First-principles data

Crystal & Space group & System & Functional & Result \\
\hline
ScIn$_3$Ga$_6$O$_{12}$N$_2$ & No. 156 & - & DFT (r2SCAN) & atomic volume 11.4 Å³/atom \\
Nb$_6$RhAl & No. 200 & (221)-oriented surface & DFT (r2SCAN) & work function 3.90 eV \\
Cu4Si5S8 & I-4m2 & - & hybrid DFT (HSE06) & atomic volume 24.9 Å³/atom \\
CoNiSi$_4$ & No. 166 & - & DFT (r2SCAN) & elastic shear modulus 89 GPa; Young's modulus 230 GPa \\
Nd$_3$ON$_2$ & No. 164 & - & DFT (r2SCAN) & bulk modulus B$_0$ 145 GPa \\
CuGa$_4$ & No. 139 & - & a learned potential, harmonic, on a structure that the potential relaxed and DFT didn't & wavenumber of the lowest-lying q = 0 optical phonon computed with an ML potential (negative for an unstable mode) 27 cm^-1; MLIP highest zone-center phonon frequency without the non-analytical correction 252 cm^-1; phonon ω$_{min}$ over cell-doubling q (ML potential, < 0 if imaginary) 23 cm^-1; wavenumber of the largest imaginary mode from a machine-learned force field (written as negative, 0 if absent) 0 cm^-1; highest phonon frequency from a machine-learned interatomic potential 252 cm^-1; MLIP-predicted mean phonon wavenumber 126 cm^-1 \\
ThZr2GeO8 & Cm & - & DFT (r2SCAN) & formation energy from the elements -3.35 eV atom⁻¹ \\
Ta$_6$O$_7$ & No. 225 & - & DFT (r2SCAN) & atomic volume 12.0 Å³/atom \\